Simulation summary

Within N12, C-site Br in Sc$_4$C$_3$ [No. 220] (substituted fraction x = 1/12) (remark: doubtful: a missing or small moment may come from starting with too little spin, or none) is found to have a total spin magnetic moment of the cell of 0.034 μB and a largest atomic spin magnetic moment of 0.002 μB.
Ni-site Mn in CoNi$_2$Sn$_4$ [No. 166] (substituted fraction x = 1/8) was studied in HSE12s (remark: doubtful), where its total spin magnetic moment of the cell equals 13.67 μB.
Ti-site As in ilmenite-type ZnTiO$_3$ [No. 148] (substituted fraction x = 1/8) was studied in DFT-PBEsol, where its total spin magnetic moment of the cell equals 0.989 μB and its largest atomic spin magnetic moment equals 0.153 μB.
A neutral Sc-site vacancy in Sc$_4$AlN$_5$ [No. 87] (cell size N$_{atoms}$ = 30) was studied in WC (remark: doubtful), where its total spin magnetic moment of the cell equals 1.026 μB.
Sc-site Cd in ScGaAlInN$_4$ [No. 6] (substituted fraction x = 1/4) was studied in DFT-PBEsol, where its total spin magnetic moment of the cell equals 1 μB and its largest atomic spin magnetic moment equals 0.274 μB.
Within DFT-PBEsol, a neutral Sr-site vacancy in SrCuF$_4$ [No. 140] (cell size N$_{atoms}$ = 24) is found to have a total spin magnetic moment of the cell of 2 μB and a largest atomic spin magnetic moment of 0.362 μB.
Te-site Cl (6-fold site) in Bi$_3$Te$_2$S [No. 164] (substituted fraction x = 1/12) was studied in DFT (LDA) (remark: doubtful), where its total spin magnetic moment of the cell equals 0.002 μB and its largest atomic spin magnetic moment equals 0.000 μB.
Within r2SCAN+D3(BJ), a Sn_In center in AgInGeS4 [I-4] (1/5 substitution) is found to have a total spin magnetic moment of the cell of 1 μB and a largest atomic spin magnetic moment of 0.175 μB.
Sn-site vanadium in CdSnPSb [No. 24] (substituted fraction x = 1/8) was studied in DFT-PBEsol, where its total spin magnetic moment of the cell equals 0.987 μB and its largest atomic spin magnetic moment equals 1.123 μB.
Within r2SCAN+rVV10, a neutral Zn-site vacancy (site 1 of 3) in Zn$_3$Al$_2$O$_6$ [No. 160] (cell size N$_{atoms}$ = 44) is found to have a total spin magnetic moment of the cell of 1.964 μB and a largest atomic spin magnetic moment of 0.482 μB.
Within DFT (LDA), Fe substituting for Zn (next to 4 Se) in Zn3SSe2 [P31m] (1 in 18) is found to have a total spin magnetic moment of the cell of 4.002 μB and a largest atomic spin magnetic moment of 3.080 μB.
Cl-site Te (site 1 of 2) in FrAuCl$_3$ [No. 139] (substituted fraction x = 1/24) was studied in M08-HX, where its total spin magnetic moment of the cell equals 1 μB and its largest atomic spin magnetic moment equals 0.601 μB.
A neutral F-site vacancy in LiSrCrF$_6$ [No. 149] (cell size N$_{atoms}$ = 27) was studied in SCAN+rVV10, where its total spin magnetic moment of the cell equals 10 μB and its largest atomic spin magnetic moment equals 3.553 μB.
Ni-site Se in spinel Ni$_2$GeO$_4$ (substituted fraction x = 1/8) was studied in GAM, where its total spin magnetic moment of the cell equals 14 μB and its largest atomic spin magnetic moment equals 1.527 μB.
Zn-site Ta (site 3 of 3) in 6H-ZnS (substituted fraction x = 1/18) was studied in PBEsol+SOC (remark: doubtful: the moment doesn't fit the electron count, so bands are partly filled on this k-mesh), where its total spin magnetic moment of the cell equals 1.509 μB, its largest atomic spin magnetic moment equals 0.821 μB and its max. abs. orbital moment on a single atom equals 0.087 μB.
Within r2SCAN+D3(BJ), Cd substituting for Ag (3-fold site) in Ca2RuAg3O6 [C2/m] (1 in 9) (remark: not the ground state) is found to have a total spin magnetic moment of the cell of 8 μB and a largest atomic spin magnetic moment of 1.729 μB.